{"compound": "NaSc(CO3)2", "space_group": "R-3", "method": "the RPA on formation and cohesion (on PBEsol's orbitals)", "ACFDT-RPA formation energy [eV per atom]": -2.21, "cohesive energy in the random-phase approximation [eV per atom]": 5.51}
{"compound": "LiVCl3", "space_group": "P-31m", "method": "r2SCAN+U", "largest local moment [μ_B]": 2.48, "net magnetization [T]": 0.00, "E(lowest non-FM order) − E(FM) [meV per magnetic atom]": -122}
{"compound": "tetragonal FeScIrO6", "space_group": "P42nm", "method": "r2SCAN+U", "E_form [eV per atom]": -1.89}
{"compound": "cubic Lu3ZnN", "space_group": "Pm-3m", "method": "r2SCAN meta-GGA", "calculated density [g/cc]": 10.24, "atomization energy per atom [eV per atom]": 4.80, "electronic density of states at the Fermi level N(E_F) [per eV per atom]": 0.29}